Computed values

At the DFT-r2SCAN level, an O atom (bonded to 1 In, 1 Ga and 1 Zn at 1.83 to 2.06 Å) in InGaZnO4 in a low-density amorphous state at 4.75 g/cm³ (defect-free, quenched sample 1) (remark: such values missed their lab check; a learned potential made the glass) shows an electric quadrupole coupling constant C_Q of the O-17 nucleus of 5.02 MHz and a η_Q of 0.06.